ordinary-density a-SiO2 from a bond-switching model, with one extra Ca atom, defect charge 0, energetically preferred site of each cell, arithmetic mean over cells by PBEsol on r2SCAN geometries (remark: not checked against measurements; the glass is a bond-switching model) => solution energy (against bulk Ca) -0.70 eV, solution energy (against a free Ca atom) -2.81 eV
β-phase Si3N4(0001) with surface group densities of 6.0 nm⁻² (NH2) and 6.0 nm⁻² (NH), reaction Ru(dmbd)(CO)3 → Ru(dmbd)(CO)2* + CO (neutral ligand's displacement; dmbd = 2,3-dimethylbutadiene), 1.50 nm² surface cell by transition-state theory on ωB97M-V//r2SCAN+rVV10 (remark: not checked against measurements) => log10 of the rate constant of crossing the barrier in s⁻¹ (from the adsorbed state, 100 °C) -10.6, log10 of the rate constant of crossing the barrier in s⁻¹ (from the adsorbed state, 200 °C) -5.6, log10 of the rate constant of crossing the barrier in s⁻¹ (from the adsorbed state, 300 °C) -2.4, log10 of the rate constant of crossing the barrier in s⁻¹ (from the adsorbed state, 400 °C) -0.2
an interstitial O2 molecule in amorphous InGaZnO4 (cooled at 3 K/ps), at a site beside a void where it rests at charge 0 as a triplet O2 molecule, with O bonded to no metal, and O bonded to no metal by hybrid DFT (HSE06) (remark: a learned potential made the glass; not checked against measurements, and a related check on crystals missed; one site in one model) => transition level below conduction band (0/-2) 0.55 eV, transition level below conduction band (0/-1) 0.71 eV, transition level below conduction band (-1/-2) 0.39 eV
one Cu interstitial in porous carbon-doped oxide (SiCOH) with a methyl-to-Si ratio of 2/3, net charge +1, Fermi energy at midgap, cell average over ground-state sites by r2SCAN+rVV10 on r2SCAN geometries (remark: not checked against measurements; the glass is a bond-switching model) => solution energy (against bulk Cu) 2.28 eV, solution energy (against a free Cu atom) -1.85 eV
sapphire (Al2O3), vacancy on the O sublattice neighboring substitutional N on the O site, charge +1, atom: Al with 4 O at 1.78 to 2.00 Å and 1 N at 1.87 Å, 1.9 Å from the defect by PBEsol ΔSCF on r2SCAN geometries (remark: such values missed their lab check, which had only other elements) => core-level Al 2p binding-energy shift (relative to the perfect crystal) -0.11 eV
a free-standing (011) film of 8 cation layers cut from monoclinic (P21/c) Hf0.5Zr0.5O2, Hf and Zr in alternate planes, with 3 × (O replaced by NH) on each face per 38 Å² cell by r2SCAN+rVV10 (remark: not checked against measurements; sensitive to the arrangement of H) => effective coordination number in cation layer 7 (counted from the face with the higher vacuum level) 6.3, effective coordination number in cation layer 8 (counted from the face with the higher vacuum level) 5.3
otherwise clean Si(001) 2×1 surface with one substitutional As atom dimerised with the first atom, reaction Cl* + H* → HCl(g) (recombinative desorption) at neighbouring atoms of two dimers in one row (Si-Cl and Si-H), 2.36 nm² surface cell by r2SCAN+rVV10 (remark: not checked against measurements) => reaction energy (to the separated products) 3.01 eV, reaction energy (to the adsorbed products, before desorption) 3.04 eV, desorption energy of the gaseous product -0.03 eV
the reaction RhI2* → RhI* + I* on Rh(111) by harmonic transition-state theory on r2SCAN+rVV10//rev-vdW-DF2 (remark: the same calculation in rev-vdW-DF2 missed its lab check on barriers; the saddle has no imaginary mode on a rigid slab; the slab's lower magnetic state isn't used) => log10 of the forward rate constant in s⁻¹ (200 °C) 8.4, log10 of the forward rate constant in s⁻¹ (300 °C) 9.1, log10 of the forward rate constant in s⁻¹ (400 °C) 9.6, log10 of the backward rate constant in s⁻¹ (300 °C, per site at unit coverages) 11.7
In-Ga-Zn oxide (amorphous, 2:1:1 metal atomic ratio), Zn atom (bonded to 4 O; 3.99 Å from the defect) at interstitial H (charge -1; as a hydroxyl; nearest metals In at 2.6 Å, Zn at 2.6 Å, In at 2.6 Å, In at 2.6 Å and Zn at 2.7 Å) by DFT (r2SCAN) (remark: not checked against measurements; a learned potential made the glass; it may ionize in a larger cell; metals trap two of the electrons, and in HSE06 such forms are almost never as stable as charge +1; without the cell's charged background, about 0.2 eV higher per unit of positive charge; with the core hole its sign may differ) => initial-state Zn 1s binding-energy shift (relative to its element's mean in the defect-free film) 0.00 eV, initial-state Zn 1s binding-energy shift (relative to the same atom without the defect) 0.17 eV
gas-phase dissociation BHMeCl → BHMe + Cl by CCSD(T)//ωB97X-D3(BJ) (remark: not checked against measurements) => bond dissociation energy at 0 K 5.32 eV
aqueous [Zr(SO3)(OH)2(H2O)4], dodecahedral, singlet, ligand bound by 2 O; ligand, in any protonation state: sulfite by ωB97M-V/SMD//B3LYP-D4 with 12 explicit outer waters => total intrinsic atomic orbital charge on the outer waters 0.09 e
single O2 molecule in an interstitial position in amorphous 1:1 In-Zn oxide, at a site beside a void where it rests at charge -1 as a superoxide ion, with O bonded to Zn at 1.99 Å, Zn at 2.09 Å, and O bonded to Zn at 2.32 Å, In at 2.41 Å, Fermi level at the conduction band minimum, against O2 gas by HISS (remark: a learned potential made the glass; not checked against measurements, and a related check on crystals missed; without dispersion; one site in one model) => formation energy (charge -1) 0.85 eV